HSE06 hybrid DFT gives tantalum replacing tungsten neighboring an interstitial hydrogen atom in 2H-WSe₂ (2H, exp. lattice, Q = 0, C2v point symmetry) a mean H–W distance (defect H to 2 W neighbours) of 1.892 Å.
r2SCAN+rVV10 gives a 4-atom Au cluster on monolayer 1T-SnS2 (lowest heaped or upright form) a minimum Au–Au distance within the cluster of 2.52 Å, a shortest distance to a surface S atom of 2.25 Å, a cluster charge by Bader (QTAIM) partitioning of -0.05 e, a total Hirshfeld spin moment of the cluster of 0.0 μB and a cluster–support adhesion energy, E_adh (gas-phase cluster fixed in the adsorbed geometry as reference, positive for binding) of 2.83 eV.
rev-vdW-DF2//r2SCAN+rVV10 gives the reaction Ga(C2H5)3(g) → Ga(C2H5)2* + C2H5* (dissociative adsorption; Ga(C2H5)2 goes to the As atom and C2H5 to the In atom) at two bonded surface atoms (bare In and bare As) on unpassivated clean InAs(110) surface (1.57 nm² supercell) (remark: r2SCAN+rVV10 missed its lab check on barriers; a higher saddle may lie on the way; a lower path may exist) an activation barrier from the adsorbed state of 0.51 eV, a ΔE‡ measured from the infinitely separated reactants of -0.58 eV, a ΔE‡_rev of 0.54 eV and an overall energy barrier (largest rise from any state to a later one) of 0.51 eV.
LAK with a full core hole on r2SCAN geometries predicts that an O atom (neighbours Ga at 1.86 Å (which has 4 O), Ga at 1.88 Å (4 O), In at 2.10 Å (6 O); 2.23 Å from the defect) at an O vacancy (charge 0; the missing O was bonded to 3 In and 1 Ga; nearest metals In at 1.7 Å, Ga at 2.1 Å, In at 2.3 Å, In at 2.4 Å and Ga at 3.0 Å) in a-In-Ga-O (cation ratio In:Ga = 1:2) (spectrum broadened by 1 eV, photon energies calibrated using the experimental ZnO peak) (remark: not checked against measurements; a learned potential made the glass) has an O K-edge absorption cross section at the 1st of 3 peaks of 0.96 Mb, an O K-edge XAS peak cross-section (peak 2 of 3) of 0.86 Mb and a σ_peak (O K-edge XAS, peak 3 of 3) of 0.40 Mb.
optB88-vdW//rev-vdW-DF2 gives the reaction HI* → H* + I* on Ru(0001) precovered with 0.6 cymene per nm² (1.59 nm² cell, cymene: p-cymene) (remark: the same calculation in rev-vdW-DF2 missed its lab check on clean surfaces' barriers; an adsorbed state may be short-lived; the path may rise further; only an estimate, as no saddle converged) an activation energy from the adsorbed reactant of 0.17 eV.
CCSD(T)//ωB97X-D3(BJ) predicts that the gas-phase dissociative electron attachment e⁻ + SiCl2(OtBu) → SiCl2⁻ + OtBu (remark: not checked against measurements) has a thermodynamic energy threshold E_thr at 0 K of 2.01 eV.
DFT (PBEsol) predicts that the band of the O-H stretch of hydrogen-bonded OH bonded to Ru and Si (one mode per cell) at the reacting site before the step O-H* + O-Ru(C5H5)* → (O)2Ru* + CpH (earlier: RuCp2 binds at O-H and loses Cp as CpH) on amorphous SiO₂ with 4.1 OH/nm² (1.5 nm² surface cell) (remark: one small patch, and a learned potential made the glass) has an average bond length for the stretching mode of 1.018 Å.
r2SCAN meta-GGA predicts that NbOI₂-type TaOClI monolayer, Cl/I bridge-ordered, metals dimerized across Cl (initialized with a polar distortion and relaxed) (remark: not checked against measurements; it has no polar well) has a lattice constant along the metal–oxygen chains of 3.856 Å, a lattice constant along the halogen-bridged axis of 7.154 Å, a height difference h between the uppermost and lowermost atomic planes of 3.93 Å and a metal-metal distance alternation across the halogen bridges, long minus short of 1.334 Å.
r2SCAN meta-GGA predicts that an additional H atom in a-TaC (in one cell, at the highest saddle of the easiest endless path, with nearby atoms C 1.76, Ta 1.83, Ta 1.92 Å away) (remark: a learned potential made the glass) has an atoms-in-molecules (AIM) net charge on the H atom of -0.44 e, an approximate partial molar volume of hydrogen (per atom) of 2.0 Å³ and a largest displacement of any host atom (here C) of 0.24 Å.
r2SCAN meta-GGA gives Al replacing Si at the NiSi₂(111)/α-quartz SiO₂(0001) coincidence interface (Si-terminated NiSi₂, O-terminated SiO₂) (solute occupying the most open Si site, one per 0.88 nm², surface cells matched 7:4, rotated by 19.1°, SiO₂ strained 2.4% and 2.4%) (remark: not checked against measurements; an idealized interface, with no sites tried inside the SiO2; the partner has distorted) an E_seg vs. substitutional solute in bulk NiSi₂ (E_seg < 0: segregation favored) of 0.67 eV.
optB88-vdW on rev-vdW-DF2 geometries gives an ordered monolayer of the phosphonic acid C6H7O3P (R-PO(OH)2 → RPO3H* + ½ H2, R = phenyl) on bare Nb(110) substrate (5.21 molecules/nm², 2 per cell) (remark: not checked against measurements; a packing that reacted further is lower, so the layer may not last) a monolayer formation energy per molecule from the uncoated substrate and the vapor (negative values favorable) of -3.07 eV.
rev-vdW-DF2 gives O-precovered Rh(111) (11.9 O per nm²) with adsorbed H₂O₂ (supercell area of 1.01 nm²) (remark: this method missed its lab check on clean surfaces) a ΔE_ads (negative for stable adsorption) of -0.65 eV.
DFT (PBEsol) gives silicon-doped Hf₀.₇₅Zr₀.₂₅O₂, monoclinic P21/c polymorph, 3.12% cation-site doping (zero stress, one Hf₂₃Zr₈SiO₆₄ special quasirandom structure (SQS)) (remark: not checked against measurements) an energy above the polar orthorhombic phase (Pca2_1) of -56.3 meV per formula unit.
DD-PBE0 gives chlorine incorporated in place of oxygen in a low-density amorphous InGaZnO₄ network (mass density 5.53 g/cm³) (O site coordinated by one Ga (1.86 Å), one Zn (1.94 Å) and two In (2.32, 2.40 Å) in the pristine host) (remark: a learned potential made the glass; not checked against measurements; one site in one model; includes a lasting rearrangement of the glass; a lower form of another sort isn't counted) a Fermi level, counted upwards from the conduction band minimum, at which the ion takes two electrons and parts into a neutral O vacancy and a distant ion (charge +1) of -0.32 eV.
r2SCAN-D4//ωB97X-D3(BJ) predicts that the Pt(CH₂CHCH₂)(N(CH₃)₂) + SiH₃CH₂CHCH₂ product channel of the gas-phase Pt(CH₂CHCH₂)₂ + SiH₃N(CH₃)₂ reaction (remark: not checked against measurements) has a 298 K enthalpy of the transition structure for elementary step 2 of 2 on the singlet PES relative to infinitely separated reactants of 80.2 kJ/mol.
harmonic transition-state theory on RPBE//rev-vdW-DF2 gives MoO₂Br₂* dissociation to MoOBr₂* + O* on Si/Mo(110) with 10.7 Si atoms/nm² (supercell area of 1.12 nm²) (remark: may be too fast, as any rise to the separated fragments isn't counted) a log₁₀ of the surface reaction probability per collision from the gas phase at 300 °C of -9.3.